scandium bismuthide (space group Pm-3m, cubic)
functional: r2SCAN meta-GGA
remark: doubtful
mean Fermi speed: 2.875 10⁵ m/s